DFT results

clean monoclinic HfO₂(1̄11) surface, one impact of a neutral 25 eV Ne atom, normally incident, aimed 0.80 Å from O at depth 1.2 Å and 1.59 Å from Hf at depth 1.2 Å, substrate temperature 0 K, depths relative to the highest substrate atom, negative above it by r²SCAN molecular dynamics (remark: one trajectory, not a mean) => ΔE_pot(t = 27.1 fs) 10.09 eV, ΔE_pot(t = 35.6 fs) 10.91 eV, ΔE_pot(t = 68 fs) 14.16 eV, ΔE_pot(t = 100.6 fs) 14.35 eV, ΔE_pot(t = 127.2 fs) 15.56 eV, ΔE_pot(t = 211.2 fs) 12.63 eV
bare (101̄0)-oriented GaN surface, one impact of a neutral 15 eV Ar atom, incident along the normal, aimed at a point 0.1 Å from the middle of the widest gap between the top atoms, on a line that passes 1.64 Å from N at the top and 1.73 Å from Ga 0.3 Å below the top, slab at 0 K, depths below the host's highest atom, negative above it by r²SCAN molecular dynamics (remark: one trajectory, not a mean) => ΔE_pot(t = 64.4 fs) 9.24 eV, ΔE_pot(t = 84 fs) 9.00 eV, ΔE_pot(t = 98.1 fs) 7.88 eV, ΔE_pot(t = 112.1 fs) 6.78 eV, ΔE_pot(t = 126.1 fs) 5.77 eV, ΔE_pot(t = 168.2 fs) 4.90 eV
Si(100)-(2×1) bearing one H on each dimer atom, 3.4 per nm² of these then exchanged for F, one impact of a neutral 25 eV Ar atom, incident along the surface normal, on a trajectory passing 1.44 Å from the F atom 1.5 Å above the top and 1.75 Å from the Si atom at the top, substrate at 0 K, depth measured down from the topmost host atom, negative above it by r²SCAN molecular dynamics (remark: one trajectory, not a mean) => ΔE_pot(t = 39 fs) 5.46 eV, ΔE_pot(t = 46.4 fs) 8.77 eV, ΔE_pot(t = 79.4 fs) 12.78 eV, ΔE_pot(t = 143.9 fs) 14.97 eV, ΔE_pot(t = 190.4 fs) 11.50 eV, ΔE_pot(t = 244.4 fs) 10.67 eV
Cl-exchanged α-quartz SiO₂(0001) (9.7 geminal silanols per nm², 6.3 OH→Cl exchanges per nm²), one impact of a neutral 25 eV Ar atom, incidence along the surface normal, impact parameter 1.52 Å with respect to Cl at height 0.7 Å and 1.33 Å with respect to O at depth 2.2 Å, surface temperature 0 K, depth counted downward from the top host atom by r²SCAN molecular dynamics (remark: one trajectory, not a mean) => ΔE_pot(t = 39.4 fs) 5.14 eV, ΔE_pot(t = 46.9 fs) 5.34 eV, ΔE_pot(t = 57.4 fs) 10.15 eV, ΔE_pot(t = 99.4 fs) 16.14 eV, ΔE_pot(t = 259.9 fs) 10.79 eV, ΔE_pot(t = 393.4 fs) 7.04 eV
reconstructed amorphous Al₂O₃ with F, one impact of a neutral 25 eV Ar atom, normal incidence, aimed 0.1 Å from the highest Al atom, on a line passing 0.84 Å from an F 1.3 Å above the top and 0.10 Å from an Al at the top, slab at 0 K, depths below the host's highest atom, negative above it by r²SCAN molecular dynamics (remark: one trajectory, not a mean; a learned potential made the glass) => ΔE_pot(t = 63.4 fs) 12.85 eV, ΔE_pot(t = 91.9 fs) 14.12 eV, ΔE_pot(t = 120.9 fs) 13.57 eV, ΔE_pot(t = 146 fs) 13.04 eV, ΔE_pot(t = 173.7 fs) 12.03 eV, ΔE_pot(t = 215.4 fs) 10.38 eV
O-modified Al(111) (3.6 O nm⁻² added to the bare surface), recoil ejection of O from the surface, outward normal impulse on an outermost oxygen atom bound to the surface via 3 aluminum neighbors, recoil energy 9.299 eV, one trajectory in a 0.83 nm² simulation cell at 0 K by r²SCAN molecular dynamics => ΔE_pot(t = 5.19 fs) 1.18 eV, ΔE_pot(t = 11.05 fs) 3.60 eV, ΔE_pot(t = 17.09 fs) 5.47 eV, ΔE_pot(t = 26.59 fs) 6.70 eV, ΔE_pot(t = 38.77 fs) 7.51 eV, ΔE_pot(t = 51.27 fs) 8.02 eV
initially clean asymmetric-dimer Ge(100)-p(2×2) with Br added to a coverage of 1.6 × 10¹⁴ atoms/cm², recoil ejection of GeBr from the surface, single 6.775 eV recoil event, entire GeBr fragment knocked perpendicularly away from the surface, initially held by 3 Ge–Ge bonds with its Ge atom 2.18 Å lower than the highest atom, lateral cell area 1.28 nm², 0 K by r²SCAN molecular dynamics => ΔE_pot(t = 214.81 fs) 5.10 eV, ΔE_pot(t = 286.25 fs) 5.13 eV
uncovered W(110) substrate, one impact of a neutral 25 eV Kr atom, normally incident on a substrate at 0 K, aimed 0.1 Å off the outermost tungsten atom, along a line 0.10 Å from top-layer tungsten and 1.48 Å from tungsten 2.1 Å beneath the top, depths from the outermost substrate atom, negative on the vacuum side by r²SCAN molecular dynamics (remark: one trajectory, not a mean) => ΔE_pot(t = 61.9 fs) 6.98 eV, ΔE_pot(t = 79.8 fs) 9.73 eV, ΔE_pot(t = 97.1 fs) 9.93 eV, ΔE_pot(t = 114.2 fs) 12.95 eV, ΔE_pot(t = 157.8 fs) 13.77 eV, ΔE_pot(t = 367.8 fs) 7.57 eV
initially clean TiN(100) with 1.4 Cl atoms added per nm², recoil ejection of TiCl from the surface, recoil: 8.739 eV to whole TiCl, direction: outward normal, Ti-N bonds to surface: 5, depth of group's Ti below highest atom: 2.35 Å, cell: 0.71 nm², temperature: 0 K, one trajectory by r²SCAN molecular dynamics => ΔE_pot(t = 13.2 fs) 0.93 eV, ΔE_pot(t = 24.17 fs) 2.28 eV, ΔE_pot(t = 38.94 fs) 4.28 eV, ΔE_pot(t = 58.43 fs) 5.63 eV, ΔE_pot(t = 80.88 fs) 6.73 eV, ΔE_pot(t = 111.76 fs) 7.36 eV
structurally rearranged model of a-Si₃N₄ with F and NH species, one impact of a neutral 5 eV H atom, incident along the surface normal, on a trajectory passing 1.77 Å from the H atom 0.7 Å above the top and 1.30 Å from the N atom at the top, substrate at 0 K, depth measured down from the topmost host atom, negative above it by r²SCAN molecular dynamics (remark: one trajectory, not a mean; a learned potential made the glass) => ΔE_pot(t = 77.5 fs) 0.26 eV
uncovered Cu(111) substrate, one impact of a neutral 25 eV Xe atom, 0° off-normal, 0 K slab, initial line of flight 0.71 and 1.90 Å from two Cu atoms of the top layer, depth z positive into the slab from the outermost host atom by r²SCAN molecular dynamics (remark: one trajectory, not a mean) => ΔE_pot(t = 520.6 fs) 5.61 eV